crystal & symmetry & theory & remark & ΔH_mix relative to NaTe (Pbam) and CsTe (Pbam) [meV/atom] \\
\hline
monoclinic Na₃Cs₅Te₈ & No. 8 & r2SCAN & doubtful: it includes the strain energy of another functional's geometry & 29.64 \\